DFT results

| Crystal | Space group | Method | Reflectance (450 nm) [%] | Reflectance (550 nm) [%] | Reflectance (633 nm) [%] | Reflectance (650 nm) [%] |
|---|---|---|---|---|---|---|
| cubic Br3CrTl | Pm-3m | r2SCAN+U+rVV10 | 12 | 8 | 5 | 5 |
| orthorhombic AgAlZr | Cmcm | r2SCAN | 56 | 57 | 57 | 57 |